DFT results

r2SCAN+rVV10 run on α-cristobalite SiO2(101) surface with 4.9 single silanol groups per nm², loss peak (mostly the umbrella of CH3 bonded to Si) in the infrared difference spectrum (after less before, reacting groups only, field normal to the surface, 20 cm-1 line width) of the step O-SiMe3* + HfCl4 → O-HfCl3* + SiMe3Cl (earlier: SiMe3(NMe2) binds at O-H and loses NMe2 as HNMe2), cell area 1.6 nm² (remark: not checked against measurements; the product may have lower forms) finished: IR int. loss (normalized per cell, height-matched single line) = 15 km/mol